Computed values

Q: What does DFT (r2SCAN) give for GaN:Si (P63mc, [Si] = 1.2×10²¹ cm⁻³, 2.78% of Ga sites) (ordered neutral dopants, r2SCAN lattice parameters of the pristine host, site symmetry 3m) (remark: not checked against measurements)?
A: The mean nearest-neighbor distance of Si is 1.783 Å, the displacement of Si from the lattice site is 0.00 Å and the mean nearest-neighbor distance of the replaced atom in the undoped host is 1.948 Å.